Task: estimate the r2SCAN+D3(BJ) result for SbSeCl in P63mc, no. 186.
Answer: shear modulus (Hill average) 14.02 GPa, Young's modulus (Hill average) 35.59 GPa, elastic constant C11 63.62 GPa, elastic constant C12 24.20 GPa and elastic constant C13 13.09 GPa

Task: estimate the PET-OMAD-S (machine-learned potential) result for ZrHfSi2As2 in P4mm, no. 99.
Answer: shear modulus (Hill average) 75.30 GPa, Young's modulus (Hill average) 187.9 GPa, elastic constant C11 216.8 GPa, elastic constant C12 79.61 GPa, elastic constant C13 72.22 GPa and elastic constant C33 234.6 GPa

Q: What does PET-OMat-S (machine-learned potential) give for Ag5Ta in P-62m, no. 189?
A: The shear modulus (Hill average) is 47.14 GPa, the Young's modulus (Hill average) is 124.3 GPa, the elastic constant C11 is 200.1 GPa, the elastic constant C12 is 90.35 GPa, the elastic constant C13 is 61.96 GPa and the elastic constant C33 is 200.5 GPa.

Task: estimate the PET-OMAD-S (machine-learned potential) result for V6C3O in R3, no. 146.
Answer: shear modulus (Hill average) 118.2 GPa, Young's modulus (Hill average) 307.3 GPa, elastic constant C11 388.2 GPa, elastic constant C12 172.4 GPa, elastic constant C13 192.8 GPa and elastic constant C33 412.9 GPa

Task: estimate the PET-OMAD-S (machine-learned potential) result for Hg2Cd6Se5Te3 in P3m1, no. 156.
Answer: shear modulus (Hill average) 13.49 GPa, Young's modulus (Hill average) 36.86 GPa, elastic constant C11 64.77 GPa, elastic constant C12 39.76 GPa, elastic constant C13 31.86 GPa and elastic constant C33 76.82 GPa

Q: What does SOGGA give for AgZnInSe3 in Cm?
A: The shear modulus (Hill average) is 17.64 GPa, the Young's modulus (Hill average) is 48.09 GPa, the Poisson's ratio (Hill average) is 0.363, the longitudinal speed of sound in a polycrystal is 3.781 km/s, the transverse speed of sound in a polycrystal is 1.752 km/s and the elastic Debye temperature is 200.2 K.

Q: What does r2SCAN+rVV10 give for H4GeNCl3 in R3?
A: The shear modulus (Hill average) is 6.67 GPa, the Young's modulus (Hill average) is 17.04 GPa, the elastic constant C11 is 28.56 GPa, the elastic constant C12 is 13.43 GPa and the elastic constant C13 is 9.33 GPa.

Q: What does PET-OMat-S (machine-learned potential) give for Ni2CoFe in I4/mmm, no. 139?
A: The shear modulus (Hill average) is 89.37 GPa, the Young's modulus (Hill average) is 232.0 GPa, the elastic constant C11 is 248.0 GPa, the elastic constant C12 is 180.4 GPa, the elastic constant C13 is 144.9 GPa and the elastic constant C33 is 287.3 GPa.

Q: What does SevenNet-0 (machine-learned potential) give for PdPt2Al4 in C2/m?
A: The shear modulus (Hill average) is 17.89 GPa, the Young's modulus (Hill average) is 50.92 GPa, the Poisson's ratio (Hill average) is 0.424, the longitudinal speed of sound in a polycrystal is 3.899 km/s, the transverse speed of sound in a polycrystal is 1.419 km/s and the elastic Debye temperature is 189.8 K.

Q: What does SOGGA11 give for AlGa2InP4 in P-42m, no. 111?
A: The shear modulus (Hill average) is 35.60 GPa, the Young's modulus (Hill average) is 93.07 GPa, the elastic constant C11 is 111.4 GPa, the elastic constant C12 is 63.93 GPa and the elastic constant C13 is 64.10 GPa.

Task: estimate the MACE-MPA-0 (machine-learned potential) result for SnBe2GeAs4 in I-4, no. 82.
Answer: shear modulus (Hill average) 35.74 GPa, Young's modulus (Hill average) 90.55 GPa, elastic constant C11 95.46 GPa, elastic constant C12 44.93 GPa, elastic constant C13 49.23 GPa and elastic constant C33 106.3 GPa

Task: estimate the PET-OMAD-S (machine-learned potential) result for ordered ScTe0.5Se0.5 in P4/mmm, no. 123.
Answer: shear modulus (Hill average) 37.52 GPa, Young's modulus (Hill average) 97.33 GPa, elastic constant C11 128.1 GPa, elastic constant C12 89.59 GPa, elastic constant C13 21.49 GPa and elastic constant C33 198.5 GPa

Task: estimate the SevenNet-0 (machine-learned potential) result for Al4Ir7CoMn4 in P-43m, no. 215.
Answer: shear modulus (Hill average) 21.55 GPa, Young's modulus (Hill average) 62.70 GPa, elastic constant C11 236.8 GPa, elastic constant C12 225.5 GPa, elastic constant C44 48.02 GPa and Poisson's ratio (Hill average) 0.454

Q: What does MACE-MPA-0 (machine-learned potential) give for GaCoCu2Se4 in I-42m, no. 121?
A: The shear modulus (Hill average) is 19.66 GPa, the Young's modulus (Hill average) is 53.18 GPa, the elastic constant C11 is 74.78 GPa, the elastic constant C12 is 53.13 GPa, the elastic constant C13 is 52.80 GPa and the elastic constant C33 is 73.81 GPa.

Task: estimate the r²SCAN result for CdMgRb2F6 in Fm-3m, no. 225.
Answer: shear modulus (Hill average) 36.90 GPa, Young's modulus (Hill average) 94.80 GPa, elastic constant C11 135.3 GPa, elastic constant C12 42.39 GPa and elastic constant C44 31.63 GPa

Task: estimate the MACE-MPA-0 (machine-learned potential) result for Ti4RuAu in P4/mmm.
Answer: shear modulus (Hill average) 65.04 GPa, Young's modulus (Hill average) 171.3 GPa, elastic constant C11 267.2 GPa, elastic constant C12 94.08 GPa, elastic constant C13 124.3 GPa and elastic constant C33 192.6 GPa

Task: estimate the PET-OMat-S (machine-learned potential) result for Ni2Pt4RuMnFe4 in P4mm, no. 99.
Answer: shear modulus (Hill average) 83.99 GPa, Young's modulus (Hill average) 215.8 GPa, elastic constant C11 296.7 GPa, elastic constant C12 55.93 GPa, elastic constant C13 137.7 GPa and elastic constant C33 252.3 GPa

Task: estimate the r²SCAN result for Zn2Hg2CdSe5 in R3m, no. 160.
Answer: shear modulus (Hill average) 17.85 GPa, Young's modulus (Hill average) 48.29 GPa, elastic constant C11 76.33 GPa, elastic constant C12 42.01 GPa and elastic constant C13 38.83 GPa

Q: What does PET-MAD-S 1.6 (machine-learned potential) give for AlBaTe2F in P4/mmm, no. 123?
A: The shear modulus (Hill average) is 35.01 GPa, the Young's modulus (Hill average) is 85.89 GPa, the elastic constant C11 is 98.70 GPa, the elastic constant C12 is 32.99 GPa, the elastic constant C13 is 27.90 GPa and the elastic constant C33 is 96.43 GPa.

Task: estimate the PET-OMat-S (machine-learned potential) result for MgMnSi in P4/nmm.
Answer: shear modulus (Hill average) 51.15 GPa, Young's modulus (Hill average) 129.2 GPa, elastic constant C11 137.6 GPa, elastic constant C12 76.53 GPa, elastic constant C13 56.51 GPa and elastic constant C33 163.1 GPa

Task: estimate the PET-MAD-S 1.6 (machine-learned potential) result for Cs2In2Bi2S in I4/mmm.
Answer: shear modulus (Hill average) 6.05 GPa, Young's modulus (Hill average) 16.08 GPa, elastic constant C11 49.68 GPa, elastic constant C12 14.78 GPa, elastic constant C13 6.66 GPa and elastic constant C33 14.21 GPa

Task: estimate the SevenNet-l3i5 (machine-learned potential) result for Co7Mn in Fm-3m, no. 225.
Answer: shear modulus (Hill average) 89.13 GPa, Young's modulus (Hill average) 223.8 GPa, elastic constant C11 201.4 GPa, elastic constant C12 128.3 GPa, elastic constant C44 159.5 GPa and Poisson's ratio (Hill average) 0.256

Task: estimate the MACE-MPA-0 (machine-learned potential) result for LiCa5Hg5Sn in Imm2.
Answer: shear modulus (Hill average) 16.51 GPa, Young's modulus (Hill average) 41.66 GPa, Poisson's ratio (Hill average) 0.262, longitudinal speed of sound in a polycrystal 2.717 km/s, transverse speed of sound in a polycrystal 1.544 km/s and elastic Debye temperature 171.3 K

Q: What does SevenNet-0 (machine-learned potential) give for PtZnF6 in R-3, no. 148?
A: The shear modulus (Hill average) is 20.01 GPa, the Young's modulus (Hill average) is 50.08 GPa, the Poisson's ratio (Hill average) is 0.252, the longitudinal speed of sound in a polycrystal is 3.207 km/s, the transverse speed of sound in a polycrystal is 1.848 km/s and the elastic Debye temperature is 258.1 K.